Simulation summary

Task: estimate the r²SCAN+D3(BJ) result for AuAgBr5 [C2/m] (+1.6% biaxial strain in (100), no Poisson relaxation).
Answer: mean distance to the nearest neighbour 2.495 Å, shortest distance from Au to its first shell of neighbours 2.445 Å and longest distance from Au to its first shell of neighbours 2.451 Å